Calculated properties

Task: estimate the PBEsol result for HfRuNiSi2 (I-4m2) (remark: without LO-TO splitting).
Answer: highest zone-center phonon frequency 543 cm⁻¹